DFT results

the gas-phase dissociative ionization e⁻ + Al(NEtMe2) → Al + NEtMe2⁺ + 2 e⁻ was studied in ωB97M-V//ωB97X-D3(BJ) (remark: not checked against measurements), where its 0 K thermochemical threshold energy equals 8.19 eV.
the dissociation of an isolated ReO2Cl3 molecule into ReO2Cl2 and Cl⁻ upon capture of a free electron was studied in r²SCAN-D4//ωB97X-D3(BJ) (remark: not checked against measurements), where its 0 K thermochemical threshold energy equals -1.37 eV.
Within B2GP-PLYP-D3(BJ)//ωB97X-D3(BJ), the gas-phase ion-pair formation e⁻ + i-C3F7CN → i-C3F7⁺ + CN⁻ + e⁻ (parent molecule: heptafluoroisobutyronitrile) (remark: not checked against measurements) is found to have a 0 K thermochemical threshold energy of 10.84 eV.
the gas-phase dissociative ionization e⁻ + Sb(NMe2)3 → Sb(NMe2)2⁺ + NMe2 + 2 e⁻ was studied in r²SCAN-D4//ωB97X-D3(BJ) (remark: not checked against measurements), where its 0 K thermochemical threshold energy equals 8.02 eV.